At the ωB97M-V//r2SCAN+rVV10 level, the reaction O-SiMe3* + BCl3 → O-BCl2* + SiMe3Cl (inhibitor's displacement; following O-H* + SiMe3(NMe2) → O-SiMe3* + HNMe2; the grafted Si is bonded to one O of the surface) on α-cristobalite SiO$_2$(101) terminated by 4.9 non-geminal single silanol groups per nm² (1.63 nm² cell) (remark: not checked against measurements) shows an adsorption energy before reaction (negative if bound) of -0.69 eV, a reaction energy (from the separated reactants to the separated products) of -0.32 eV, a reaction energy (from the separated reactants to the adsorbed products, before desorption) of -0.90 eV and a desorption energy of the gaseous product of 0.58 eV.
At the ωB97M-V//r2SCAN+rVV10 level, the ligand transfer F* + HI → I* + HF, which hands I to a top Hf atom (originally bonded to 5 F and 3 O) on fluorine-terminated m-HfO$_2$($\bar{1}$11) with a F surface density of 18.3 nm⁻² (1.31 nm² cell) (remark: not checked against measurements; the starting site has a lower form; the surface is metastable, as it has a lower form) shows an adsorption energy before reaction (negative if bound) of -0.41 eV, a reaction energy (from the separated reactants to the separated products) of 0.60 eV, a reaction energy (from the separated reactants to the adsorbed products, before desorption) of 0.21 eV and a desorption energy of the gaseous product of 0.39 eV.
At the ωB97M-V//r2SCAN+rVV10 level, the reaction GeH2(g) + H* → GeH3* (insertion in a surface bond) at a surface Ge atom next to Ge on H-terminated Si(001)-(2×1) (2.36 nm² cell) (remark: not checked against measurements) shows an adsorption energy before reaction (negative if bound) of -0.88 eV and a reaction energy (from the separated reactants to the product) of -2.14 eV.
At the rev-vdW-DF2//r2SCAN+rVV10 level, the etch step (*N)2(*NH)Si(OH) + HF(g) → (*N)2(*NH)SiF + H2O(g) (HF replacing OH) on β-Si3N4(0001) with 6.0 NH2 and 6.0 NH per nm² (1.50 nm² cell) (remark: not checked against measurements) shows an adsorption energy before reaction (negative if bound) of -0.69 eV, a reaction energy (from the separated reactants to the separated products) of -0.23 eV, a reaction energy (from the separated reactants to the adsorbed products, before desorption) of -0.68 eV and a desorption energy of the gaseous product of 0.46 eV.
According to HSE06-D3(BJ)//r2SCAN+rVV10, the reaction AsH2C(CH3)3(g) → AsHC(CH3)3* + H* (dissociative adsorption) at two top atoms that surface each other across a trough (bare Si and bare Si) on hydrogen-passivated silicon (110) surface outside the reaction site (1.25 nm² cell) (remark: not checked against measurements; that state lies past the path's highest saddle) has an adsorption energy before reaction (negative if bound) of -1.42 eV.
At the r2SCAN+rVV10 level, the reaction SiH3CH3(g) → SiH2CH3* + H* (dissociative adsorption) at the two atoms of one dimer (bare Si and bare Si) on bare Si$_{0.75}$Ge$_{0.25}$(001)-2×1 surface, epitaxially strained to silicon (−1.0%) (2.36 nm² cell) (remark: not checked against measurements; one random arrangement of the alloy) shows an adsorption energy before reaction (negative if bound) of -0.67 eV and a reaction energy (from the separated reactants to the product) of -2.28 eV.
According to ωB97M-V//r2SCAN+rVV10 with a CCSD(T) cluster correction, the reaction S-H* + SiMe3(NMe2) → S-SiMe3* + HNMe2 (first ligand exchange) on Ge(100)-(2×1), with one SH and one H on each dimer, and every SH on the same side of the row (1.28 nm² cell) (remark: not checked against measurements) has an adsorption energy before reaction (negative if bound) of -0.54 eV, a reaction energy (from the separated reactants to the separated products) of -0.46 eV, a reaction energy (from the separated reactants to the adsorbed products, before desorption) of -0.84 eV and a desorption energy of the gaseous product of 0.39 eV.
According to ωB97M-V//r2SCAN+rVV10, the reaction O-ZnEt* + H2O → O-Zn(OH)* + C2H6 (co-reactant's ligand exchange; following O-H* + ZnEt2 → O-ZnEt* + C2H6; the grafted Zn is bonded to two O of the surface) on amorphous InGaZnO4 with 6.9 OH per nm² (1.16 nm² cell) (remark: not checked against measurements; one patch of a glass that a learned potential made) has an adsorption energy before reaction (negative if bound) of -0.94 eV, a reaction energy (from the separated reactants to the separated products) of -0.35 eV, a reaction energy (from the separated reactants to the separated products, at the best site found) of -0.90 eV, a reaction energy (from the separated reactants to the adsorbed products, before desorption) of -0.72 eV and a desorption energy of the gaseous product of 0.38 eV.